At the MACE-MPA-0 (machine-learned potential) level, CuGe2As3 [#9] shows a ΔEf of -0.03 eV per atom. According to r2SCAN+rVV10, C4H9PO4S [#7] has a harmonic average of the effective mass of holes over crystal directions of 1.677 m_0. At the DFT (r2SCAN) level, ordered Cd0.5Hg0.5S [#8] shows a total-energy difference E − E(ordered Pna21) of -0.544 meV/atom. According to PBEsol+SOC, Sc3FeO6 [#148] (remark: not the ground state) has a magnetic moment of 0.37 μB/atom. According to DFT (r2SCAN), Cr5NiTe8 [#10] has a ΔEf of -0.40 eV per atom. According to revTPSS, AlSb2GaN4 [#82] has a computed band gap of 0.00 eV. At the r2SCAN+rVV10 level, HfSTe [#11] (remark: doubtful: the gap is so narrow that the bands may be crossed or inverted) shows a computed band gap of 0.02 eV. At the optPBE-vdW level, C12H4I4O2S4 [P-1] (+1% biaxial strain in the (100) plane) shows a strain energy per atom of 0.094 meV/atom and an average in-plane stress (σxx + σyy)/2 (tensile > 0) of 0.167 GPa. At the hybrid DFT (HSE06) level, Pb8S5SeTe2 [#10] shows a computed band gap of 0.63 eV. According to DFT (PBEsol), CrRu2MgZn [#59] (+2.25% (100) biaxial strain, out-of-plane dimension fixed) has a DOS within ~0.4 eV of EF of 0.821 states/eV per atom, a strain energy per atom of 12.49 meV/atom and an average in-plane stress (σxx + σyy)/2 (tensile > 0) of 5.879 GPa. According to B1WC, Ba3SrGe2O6 [P-3m1] has a computed smallest direct gap of 3.286 eV. At the DFT (r2SCAN) level, BaPd4O8 [#166] shows an atomic volume of 16.1 A^3/atom. At the r2SCAN+D3(BJ) level, Ni2CuSe6 [#12] shows a lattice constant a of 11.06 Å, a unit cell dimension b of 3.527 Å, a c lattice constant of 8.439 Å, a mass per unit volume of 6.649 g/cm^3, an average distance from each atom to its closest neighbor of 2.388 Å and a lattice angle β of the conventional cell of 96.51 deg. According to DFT (r2SCAN), SrAgPb [P-62m] has a DOS within ~0.2 eV of EF of 0.416 states/eV per atom, a Voigt–Reuss–Hill shear modulus of 20.35 GPa, a Young's modulus (Voigt–Reuss–Hill average) of 52.47 GPa, an elastic stiffness c11 of 69.53 GPa, an elastic stiffness c12 of 25.51 GPa and an elastic stiffness c13 of 31.68 GPa. According to HISS, C4H12Sn [#62] has a computed smallest direct gap of 6.853 eV and a harmonic average of the effective mass of holes over crystal directions of 5.385 m_0. According to r2SCAN+SOC, W3Si2 [#127] ((001)-plane biaxial strain: +2%) has an atomic volume of 14.5 A^3/atom.